We ran r2SCAN meta-GGA on oxygen vacancy (V_O) in the vicinity of the HfSiO4/Si(001) interface (7.4 Å deep in amorphous HfSiO4, measured from interface 2, the lower (001) face of Si, at a site with 1 Hf and 1 Si nearest neighbours) (remark: one site in one model; not converged with the cell's size; a lower structure may be missing; the same calculation in HSE06 missed its lab check) and found that its effective correlation energy U (negative for negative-U behavior), charge state +1 is -0.22 eV.
We ran r2SCAN meta-GGA on a Si vacancy near the interface of SiO2 on Si0.5Ge0.5(001) strained to Si (2.2 Å into the Si0.5Ge0.5 from interface 1, at a site bonded to 2 Ge + 2 Si) (remark: one site in one model; not converged with the cell's size; the same calculation in HSE06 missed its lab check) and found that its effective correlation energy U (negative for negative-U behavior), charge state -1 is 0.36 eV.
When interstitial O near the a-HfO2/a-InGa3Zn2O8 interface (0.0 Å into a-HfO2 from interface 2, q = +2: 2 O neighbours, q = -2: 2 Hf + 1 In + 1 Zn neighbours) is calculated with TASK (remark: one site in one model; the defect moves or rebonds away from this site; its depth differs with its charge; the same calculation in HSE06 missed its lab check), the effective correlation energy U (negative for negative-U behavior), charge state +1 is 0.65 eV.
When a near-interfacial H_i defect in the SiO2-on-Si(001) structure (model #2) (3.9 Å deep in the amorphous SiO2 measured from interface #1, number of H bonds 1 for charge +1 e and 1 for charge -1 e) is calculated with HISS (remark: one site in one model; its rebonding leaves an atom further out short of a bond; the defect moves or rebonds away from this site; the same calculation in HSE06 missed its lab check), the effective correlation energy U (negative for negative-U behavior), charge state 0 is 0.86 eV.
When interstitial H near SiO2 on Si-strained Si0.75Ge0.25(110) (1.3 Å inside a-SiO2 from interface 1, coordinated by 1 O (q = +1) or 1 Si (q = -1)) is calculated with r2SCAN meta-GGA (remark: one site in one model; its rebonding leaves an atom further out short of a bond; the same calculation in HSE06 missed its lab check), the effective correlation energy U (negative for negative-U behavior), charge state 0 is -0.19 eV.
We ran HSE06 hybrid DFT on a Ge vacancy near the SiO2/Ge(001) interface (0.8 Å into the Ge from interface 1, at a site bonded to 2 Ge + 2 O) (remark: one site in one model; a nearby site is lower; a lower state of another sort isn't counted; includes a wider rearrangement of the stack; the carrier is trapped on other atoms nearby; not converged with the cell's size; this method missed its lab check) and found that its effective correlation energy U (negative for negative-U behavior), charge state -1 is 0.29 eV.
When a Ga vacancy near the interface of SiO2 on the polar faces of Al0.25Ga0.75N (1.2 Å into the Al0.25Ga0.75N from interface 2 (N-face (000-1) Al0.25Ga0.75N against SiO2), site bonded to 4 N) is calculated with HSE06 hybrid DFT (remark: one site in one model; the defect moves or rebonds away from this site; includes a wider rearrangement of the stack; not converged with the cell's size; this method missed its lab check), the effective correlation energy U (negative for negative-U behavior), charge state +3 is 0.78 eV, the effective correlation energy U (negative for negative-U behavior), charge state +2 is 0.83 eV, the effective correlation energy U (negative for negative-U behavior), charge state 0 is 0.01 eV and the effective correlation energy U (negative for negative-U behavior), charge state -1 is -0.15 eV.
We ran TASK on a molybdenum vacancy close to the a-HfO2/ML-MoS2 interface (depth 3.0 Å in the MoS2 monolayer from interface 1, 6 S neighbours) (remark: one site in one model; includes a wider rearrangement of the stack; the carrier is trapped on other atoms nearby; not converged with the cell's size; the same calculation in HSE06 missed its lab check) and found that its effective correlation energy U (negative for negative-U behavior), charge state +3 is 0.53 eV, its effective correlation energy U (negative for negative-U behavior), charge state +2 is 0.21 eV, its effective correlation energy U (negative for negative-U behavior), charge state +1 is 0.42 eV, its effective correlation energy U (negative for negative-U behavior), charge state 0 is -0.06 eV and its effective correlation energy U (negative for negative-U behavior), charge state -1 is 0.18 eV.